DFT results

| compound | case | functional | closest bonding distance of adsorbate N to surface Zr [Å] | largest-magnitude change in N-N bond length on adsorption (signed) [Å] |
|---|---|---|---|---|
| N2 adsorbed on bare monoclinic ZrO2(-111) | coverage 0.75 per nm², intact | r2SCAN+rVV10 | 2.58 | 0.000 |